Calculated properties

At the rev-vdW-DF2 level, FePtP [P4/nmm] shows a near-Fermi-level density of states (DOS, window half-width ≈ 0.2 eV) of 0.895 states/eV per atom. At the r²SCAN+rVV10 level, HfZrSi [P4/nmm] shows a near-Fermi-level density of states (DOS, window half-width ≈ 0.2 eV) of 0.571 states/eV per atom. At the DFT-LDA level, SnCdS2 [P3m1] (on the lattice of SnHgS2) (remark: doubtful: it relaxed to a cell whose proportions differ from the given one's by over 8%) shows a near-Fermi-level density of states (DOS, window half-width ≈ 0.2 eV) of 0.199 states/eV per atom and a Fermi velocity averaged over the Fermi surface of 3.579 10⁵ m/s. According to hybrid DFT (HSE06), Au3ZnGa2 [P4/mmm] has a near-Fermi-level density of states (DOS, window half-width ≈ 0.2 eV) of 0.244 states/eV per atom. At the r²SCAN+rVV10 level, TaZnAl2 [I-4m2] shows a near-Fermi-level density of states (DOS, window half-width ≈ 0.2 eV) of 0.315 states/eV per atom and a Fermi velocity averaged over the Fermi surface of 6.015 10⁵ m/s. At the LAK level, NbWTiC3 [Amm2] shows a near-Fermi-level density of states (DOS, window half-width ≈ 0.2 eV) of 0.599 states/eV per atom. At the LDA (VWN) level, BaIn2H2 [P-3m1] shows a near-Fermi-level density of states (DOS, window half-width ≈ 0.2 eV) of 0.049 states/eV per atom. At the DFT (r2SCAN) level, CaFe2Al3 [P4/mmm] shows a near-Fermi-level density of states (DOS, window half-width ≈ 0.2 eV) of 0.510 states/eV per atom, an electron spin polarization in an energy window around E_F of -31.71 % and a maximum site-projected spin moment of 2.410 μ_B. According to WC, Ti2Ni [I4/mmm] has a near-Fermi-level density of states (DOS, window half-width ≈ 0.2 eV) of 0.779 states/eV per atom and a Fermi velocity averaged over the Fermi surface of 3.357 10⁵ m/s. At the r²SCAN+SOC level, NbGe2 [I4/mmm] shows a near-Fermi-level density of states (DOS, window half-width ≈ 0.2 eV) of 0.292 states/eV per atom and a Fermi velocity averaged over the Fermi surface of 7.319 10⁵ m/s. At the BLYP level, W2CrSi2C5 [P3m1] shows a near-Fermi-level density of states (DOS, window half-width ≈ 0.2 eV) of 0.419 states/eV per atom, an electron spin polarization in an energy window around E_F of 5.48 % and a maximum site-projected spin moment of 1.270 μ_B. According to DFT (PBEsol), NbS [I41md] has a near-Fermi-level density of states (DOS, window half-width ≈ 0.2 eV) of 0.555 states/eV per atom, a Fermi velocity averaged over the Fermi surface of 4.697 10⁵ m/s, an orientationally averaged unscreened plasma frequency of 4.997 eV, a free-carrier plasma energy in the ab plane of 5.434 eV, a c-axis unscreened plasma energy of 3.982 eV and a ⟨ρλ⟩ (orientational average) of 10.86 10⁻¹⁶ Ω m². At the rev-vdW-DF2 level, Pt2AgSn [Fm-3m] shows a near-Fermi-level density of states (DOS, window half-width ≈ 0.2 eV) of 0.437 states/eV per atom and a Fermi velocity averaged over the Fermi surface of 8.590 10⁵ m/s. At the hybrid DFT (HSE06) level, Sc2ZrN3 [Immm] (-1% uniaxial strain parallel to [010]) shows a near-Fermi-level density of states (DOS, window half-width ≈ 0.2 eV) of 0.157 states/eV per atom, a strain energy of 1.664 meV atom⁻¹ and a stress along the uniaxial loading direction (positive for tension) of -4.714 GPa. At the DFT (PBEsol) level, Hf3TaC [Pm-3m] shows a near-Fermi-level density of states (DOS, window half-width ≈ 0.2 eV) of 0.921 states/eV per atom. At the WC level, B2 NiAl [Pm-3m] (+3% shear strain between [110] and [001]) shows a near-Fermi-level density of states (DOS, window half-width ≈ 0.2 eV) of 0.414 states/eV per atom and a Fermi velocity averaged over the Fermi surface of 7.023 10⁵ m/s.